zinc-blende Si0.5Ge0.5
functional: DFT-PBE
computed E_gap: 0.61 eV
experimental value: Si0.5Ge0.5 (alloy, amorphous): optical gap = 1.45 eV (film, hydrogenated a-Si,Ge:H, about 50 at.% Ge, glow discharge, Tauc plot)